First-principles data

According to AM05, Ru₅Ni (P6̄m2) (+3.6% strain applied along the [11̄00] axis) has a density of states within about 0.2 eV of the Fermi level of 0.957 states/eV per atom, an energy relative to the unstrained cell of 22.68 meV/atom and a uniaxial stress, positive in tension of 15.56 GPa.

According to HISS, Sc₃GaO (Pm3̄m) has a density of states within about 0.2 eV of the Fermi level of 0.514 states/eV per atom.

At the r²SCAN-L level, Nb₂In (I4/mmm) shows a density of states within about 0.2 eV of the Fermi level of 0.845 states/eV per atom and a mean Fermi velocity of 3.363 10⁵ m/s.

At the r²SCAN level, MgSc₂Pd₃ (P4/mmm) (at a pressure of 5 GPa) (remark: doubtful) shows a density of states within about 0.2 eV of the Fermi level of 0.446 states/eV per atom.